Computed values

- Cu6Hf2ZrAs6 (P-31m): GGA-PBEsol ΔE_f -0.45 eV/atom
- Heusler YAu2In (Fm-3m): r²SCAN ΔE_f -0.78 eV/atom
- ScSnTe (P4/nmm): HSE06 (remark: doubtful: it includes the strain energy of another functional's geometry) ΔE_f -0.88 eV/atom
- FeCo5Ni2 (I4/mmm): GGA-PBEsol ΔE_f 0.02 eV/atom
- Pd8Zn2As (Immm): HSE06 (remark: doubtful: it includes the strain energy of another functional's geometry) ΔE_f -0.51 eV/atom
- SrCd6Ag4 (P-6m2): PET-OMat-S (machine-learned potential) ΔE_f -0.15 eV/atom
- Al5Sb3Se3 (Pmm2): r²SCAN ΔE_f -0.56 eV/atom
- Hg2NCl (P63/mmc): SOGGA ΔE_f 0.13 eV/atom
- Mg4Au3In (R-3m): SG4 (remark: doubtful: it includes the strain energy of another functional's geometry) ΔE_f -0.44 eV/atom
- ordered In0.75Ga0.25Se (P3m1): LDA (remark: doubtful: it includes the strain energy of another functional's geometry) ΔE_f -0.48 eV/atom
- Y2Sc3SiTe5 (C2/m): BEEF-vdW (remark: doubtful: it includes the strain energy of another functional's geometry) ΔE_f -1.16 eV/atom
- MnRe5Cd2Ge4 (Cmmm): HSE06 (remark: not the ground state) ΔE_f 0.32 eV/atom
- Bi2SbAu3F18 (Immm): GGA-PBEsol ΔE_f -1.69 eV/atom
- Ta4WRu (P4/mmm): GGA-PBEsol ΔE_f -0.22 eV/atom
- TaNb3Rh12 (Im-3m): GGA-PBEsol ΔE_f -0.57 eV/atom
- Ba2CaMg3 (P4/mmm): optB86b-vdW (remark: doubtful: it includes the strain energy of another functional's geometry) ΔE_f -0.08 eV/atom